Computed values

Q: What does DFT-r2SCAN give for tetragonal Pr$_{3}$Ta$_{2}$N$_{6}$ in I4/mmm?
A: The shear modulus of elasticity is 92 GPa and the Young's modulus is 236 GPa.

Q: What does DFT-r2SCAN give for cubic MnIn$_{4}$ in Im$\bar{3}$m?
A: The shear modulus of elasticity is 36 GPa and the Young's modulus is 87 GPa.